First-principles data

## Heusler Fe2TiAl, (311)-oriented surface
r²SCAN results
γ_surf: 2.15 J m⁻²

## ordered Mg0.5Cd0.5Se (space group P-4m2, No. 115), (100)-oriented surface
r²SCAN+rVV10 results
γ_surf: 0.56 J m⁻²

## Ag2CdGeSe4 (space group I-4), (110) surface
r²SCAN+rVV10 results
remark: perhaps lowered by a distortion
γ_surf: 0.52 J m⁻²

## CaMg2P2 (space group P-3m1, No. 164), (20-21)-oriented surface
r²SCAN results
γ_surf: 0.89 J m⁻²

## Mg3Cu3Ga8 (space group Immm, No. 71), (011)-oriented surface
r²SCAN results
γ_surf: 0.91 J m⁻²

## SrIrP (space group P213), (520) surface
r²SCAN results
γ_surf: 1.24 J m⁻²

## beta-BFO (space group Pnma, No. 62), (110)-oriented surface
r²SCAN+U results
γ_surf: 0.88 J m⁻²

## Mn5Ga3 (space group P4/mmm), (100) surface
r²SCAN results
γ_surf: 1.39 J m⁻²

## delta-molybdenum mononitride (space group P6_3mc, No. 186), (30-31)-oriented surface
r²SCAN+rVV10 results
γ_surf: 2.87 J m⁻²

## MnFeP2 (space group Pmc2_1, No. 26), (100)-oriented surface
r²SCAN results
γ_surf: 1.62 J m⁻²

## HfNi2B2 (space group I4/mmm, No. 139), (103)-oriented surface, non-spin-polarized
r²SCAN results
γ_surf: 2.64 J m⁻²

## Zr4AlN2 (space group P6_3/mmc, No. 194), (20-21)-oriented surface
r²SCAN results
γ_surf: 1.72 J m⁻²

## Dy2Ni3Si5 (space group Ibam, No. 72), (101)-oriented surface, non-spin-polarized
r²SCAN results
γ_surf: 1.51 J m⁻²

## MnPdGe (space group P-62m, No. 189), (20-21)-oriented surface
r²SCAN results
γ_surf: 1.14 J m⁻²

## Cu15AgAl4 (space group P4/mmm, No. 123), (115)-oriented surface
r²SCAN results
γ_surf: 1.44 J m⁻²

## NiTeO4 (space group P2_1/c, No. 14), (010)-oriented surface
r²SCAN+U results
γ_surf: 1.16 J m⁻²

## In4Sn3O12 (space group P-1, No. 2), (2-10)-oriented surface
r²SCAN results
γ_surf: 1.14 J m⁻²

## Li2SnTeO6 (space group Pnn2, No. 34), (101)-oriented surface
r²SCAN results
remark: may be polar
γ_surf: 1.13 J m⁻²

## NaZn2F5 (space group Cmcm), (041) surface
r²SCAN+rVV10 results
γ_surf: 0.60 J m⁻²

## ordered Sn0.125Ge0.875Te (space group R3m, No. 160), (01-15)-oriented surface, alternative slab cut
r²SCAN+rVV10 results
γ_surf: 0.37 J m⁻²

## Y9Ga5S21 (space group P6_3, No. 173), (10-10)-oriented surface
r²SCAN results
γ_surf: 0.60 J m⁻²

## CoCd4In7Sn4As16 (space group I-4, No. 82), (101)-oriented surface
r²SCAN+rVV10 results
γ_surf: 0.76 J m⁻²

## ThNi2Sn2 (space group P4/nmm, No. 129), (113)-oriented surface, non-spin-polarized
r²SCAN results
γ_surf: 1.33 J m⁻²

## Fe8Pt (space group I4/mmm), (110) surface
r²SCAN results
γ_surf: 2.30 J m⁻²